First-principles data

## La15Mo8O48Y (Cm)
hybrid DFT (HSE06) results
calculated energy gap: 5.01 eV